formula	symmetry	case	functional	remark	net magnetic moment of the simulation cell (spin only) [Bohr magnetons]	largest on-site spin moment [Bohr magnetons]
Ag1 O2 Rb1	Pmmm	N_O center, 1 in 16	TASK	-	0.999	0.850
In1 N7 Sc5 Y1	Cm	neutral V_Sc center (site 4 of 5), 28-atom cell	GGA-PBEsol	doubtful	0.289	0.074
copper(I) tetracyanoborate (CuBC₄N₄)	P4̄3m	F_C center, 1 in 16	LDA	-	1	1.107
Ba1 Mn1 O8 S2	R3̄	Cl_O center (3-fold site), 1 in 32	GGA-PBEsol	doubtful: the cell isn't fully relaxed	19	4.352
chalcopyrite ZnSnAs2	I-42d	Mn substituting for Zn, 1 in 8	GGA-PBEsol	-	4.926	3.921
Cd5 S7 Se1 Zn3	P3m1	P_S center (site 5 of 7), 1 in 21	r²SCAN	doubtful: the moment doesn't fit the electron count, so bands are partly filled on this k-mesh	0.510	0.124
Al3 As2 Ga3 P4	P4̄m2	Hg_Ga center (next to 4 As), 1 in 12	LDA	doubtful	0.309	0.060
Al6 As1 P2 Sb3	P3m1	Sn_Sb center (site 1 of 3), 1 in 12	GGA-PBEsol	doubtful: the moment doesn't fit the electron count, so bands are partly filled on this k-mesh	0.556	0.083